First-principles data

When LiCuRuF6 (Pc) is calculated with r²SCAN, the ΔHf is -2.16 eV atom⁻¹.

We ran r²SCAN on Zr3Co2Ge4 (C2/m) and found that its ΔHf is -0.63 eV atom⁻¹.

When Pb2Fr2Ge2O7 (P-3m1, no. 164) is calculated with r²SCAN, the ΔHf is -1.73 eV atom⁻¹.

When Ga4Ag2Zr3 (C2/m, no. 12) is calculated with r²SCAN, the ΔHf is -0.44 eV atom⁻¹.

We ran r²SCAN on K2TlGaF6 (R-3) and found that its ΔHf is -2.81 eV atom⁻¹.

When Zn3Ni7 (C2/m, no. 12) is calculated with r²SCAN, the ΔHf is -0.13 eV atom⁻¹.

When PdTaSe5 (Cmcm, no. 63) is calculated with r2SCAN+rVV10, the ΔHf is -0.57 eV atom⁻¹.

When Ga9Ag2Ca3 (Immm, no. 71) is calculated with r²SCAN, the ΔHf is -0.43 eV atom⁻¹.

We ran r²SCAN on Fe12Y2P7 (P-6, no. 174) and found that its ΔHf is -0.56 eV atom⁻¹.

When GaNi6Mo (P4/mmm, no. 123) is calculated with r²SCAN, the ΔHf is -0.15 eV atom⁻¹.

We ran r²SCAN on ScMo3 (Immm) and found that its ΔHf is 0.10 eV atom⁻¹.

When CsZnPuCl6 (P312) is calculated with r2SCAN+U, the ΔHf is -2.04 eV atom⁻¹.

When MgCu2-type Pt2Sr is calculated with r²SCAN, the ΔHf is -0.95 eV atom⁻¹.

We ran r²SCAN on Mg4Pt2InSi (P-6m2) and found that its ΔHf is -0.60 eV atom⁻¹.

When HfMnC (P-62m) is calculated with r²SCAN, the ΔHf is -0.25 eV atom⁻¹.

We ran r²SCAN on Ru2CoScC (P4/mmm, no. 123) and found that its ΔHf is -0.29 eV atom⁻¹.

When In12AgCa3 (P4/mmm, no. 123) is calculated with r²SCAN, the ΔHf is -0.30 eV atom⁻¹.

We ran r²SCAN on BiSnCoLa4 (Cmcm, no. 63) and found that its ΔHf is -0.71 eV atom⁻¹.

We ran r2SCAN+rVV10 on In3ErPr2Te6 (C2/m, no. 12) and found that its ΔHf is -1.14 eV atom⁻¹.

When SnMoNb2 (P42/mmc, no. 131) is calculated with r²SCAN, the ΔHf is -0.19 eV atom⁻¹.

When Ba3P2O (Pbam, no. 55) is calculated with r2SCAN+rVV10, the ΔHf is -1.81 eV atom⁻¹.

When Mn2Pd6Sn (P-1) is calculated with r²SCAN, the ΔHf is -0.45 eV atom⁻¹.

When ScRh5Al4 (P4/mmm) is calculated with r²SCAN, the ΔHf is -1.13 eV atom⁻¹.

We ran r2SCAN+rVV10 on GdRbCl4 (P-1, no. 2) and found that its ΔHf is -2.59 eV atom⁻¹.